DFT results

Formula, Case, Functional, Remark, +1/0 CTL relative to the In₀.₅Ga₀.₅As VBM [eV]
As vacancy with added H near the interface of Al₂O₃ on cation-terminated In₀.₅Ga₀.₅As(001), "7.9 Å below interface 1 on the In₀.₅Ga₀.₅As side, top Al₂O₃/cation-terminated In₀.₅Ga₀.₅As(001) interface", HISS, one site in one model; one charge is only metastable; the same calculation in HSE06 missed its lab check, -0.01